{"compound": "the reaction ScBr3* + Al* → ScBr2* + AlBr* on Al/Sc-terminated Al3Sc(111)", "method": "harmonic transition-state theory on optB88-vdW//rev-vdW-DF2", "remark": "the same calculation in rev-vdW-DF2 missed its lab check on barriers", "log10 of the forward rate constant in s⁻¹ at 200 °C, per site at unit coverages": 2.1, "log10 of the forward rate constant in s⁻¹ at 300 °C, per site at unit coverages": 3.9, "log10 of the forward rate constant in s⁻¹ at 400 °C, per site at unit coverages": 5.2, "log10 of the reverse reaction rate per site in s⁻¹ at unit coverages and 300 °C": 11.2}